Calculated properties

Task: estimate the r²SCAN+U result for Na2FeO4 (space group Cmcm).
Answer: maximum spin moment within an atomic sphere 1.40 μ_B

Q: What does r²SCAN+U+rVV10 give for Cs3KMn2Br8 (space group P-3m1)?
A: The maximum spin moment within an atomic sphere is 4.37 μ_B.

Task: estimate the r²SCAN+U+rVV10 result for BaCrSn2F8 (space group P-1).
Answer: maximum spin moment within an atomic sphere 2.97 μ_B

Q: What does r²SCAN+rVV10 give for FrCeZnSe3 (space group Cmcm)?
A: The maximum spin moment within an atomic sphere is 1.01 μ_B and the energy by which the best altermagnetic configuration is favored over the best non-altermagnetic one is -0.7 meV per magnetic atom.